DFT results

* isolated slab with 12 metal-atom layers built from bulk P21/c HfO2 in the (101) orientation, pristine surface: PBEsol on r2SCAN+rVV10 geometries (remark: not checked against measurements) surface energy σ (mean of both faces) 1.76 J/m2, E − E(bulk monoclinic P21/c) 374.9 meV per cation, absolute electrostatic potential energy difference between the vacuum regions on either side of the slab 0.01 eV
* rutile titanium(IV) oxide, Al incorporated on the Ti sublattice, charge +1, spin 1, about Cs symmetry, nucleus: O with 1 Al at 1.95 Å and 2 Ti at 2.15 Å, with the most spin, mean of 2 alike: DFT-HSE06 isotropic part of the ¹⁷O hyperfine tensor -25.6 MHz, anisotropic part b of the ¹⁷O hyperfine interaction (A∥ = a_iso + 2b) -65.0 MHz, e²qQ/h for ¹⁷O -14.1 MHz, electric field gradient asymmetry parameter 0.08, atomic spin population (Voronoi partitioning) 0.874 electrons, local s-channel spin population (PAW-sphere projection) 0.013 electrons
* ordinary bond between two Si atoms near the boundary between SiO2 and Si0.5Ge0.5(001) epitaxially strained to Si, 1.6 Å into the Si0.5Ge0.5 from interface 1, at a site bonded to 1 Ge + 1 O + 2 Si: DFT-r2SCAN (remark: one site in one model; shallow levels aren't counted) q (E_VBM ≤ E_F ≤ E_CBM, Si0.5Ge0.5) 0.00 e
* a-SiO2 (4.1 OH/nm²), reaction O-H* + Hf(NEtMe)4 → O-Hf(NEtMe)3* + HNEtMe (Hf(NEtMe)4 = tetrakis(ethylmethylamido)hafnium) at a full inhibitor layer of trimethoxy(propyl)silane (bound by Si(nPr)(OMe)3 + H* → SiC5H13O2* + CH4O; 2.8 per nm²), less one molecule per cell,, in-plane cell area 1.45 nm²: ωB97M-V//r2SCAN+rVV10 (remark: not checked against measurements; one patch of a glass that a learned potential made; the slab has a lower form) ΔE_r for forming the adsorbed products from the non-interacting reactants -1.92 eV, net reaction energy with reactants and products at infinite separation -0.93 eV
* Sc-substituted AlN in the layered hexagonal phase, kept flat, with Sc at 41.7% cation-site occupancy, epitaxial constraint: wurtzite-phase (0001), biaxial strain 0%, single quasirandom configuration, Al28Sc20N48: r2SCAN+rVV10 mean Bader net atomic charge on aluminum 2.51 e, mean Bader net atomic charge on scandium 1.85 e, mean Bader net atomic charge on nitrogen -2.24 e
* WCl6 adsorbed on the (0001) face of β-Si3N4 carrying 6.0 × 10¹⁴ cm⁻² NH2 and 6.0 × 10¹⁴ cm⁻² NH, molecular adsorption, coverage 0.67 nm⁻²: r2SCAN+rVV10 (remark: not checked against measurements; the gap nearly closes, so it's sensitive to the cell and method) adsorption energy (negative if bound) -0.78 eV
* gas-phase ion-pair dissociation e⁻ + ScCl2Br → ScCl2⁺ + Br⁻ + e⁻: ωB97M-V//ωB97X-D3(BJ) (remark: not checked against measurements) 0 K thermochemical threshold energy 8.28 eV
* H-atom loss on electron ionization of gaseous CHClI (products: CClI⁺ + H + 2 e⁻): CCSD(T)//ωB97X-D3(BJ) (remark: not checked against measurements) 0 K thermochemical threshold energy 12.32 eV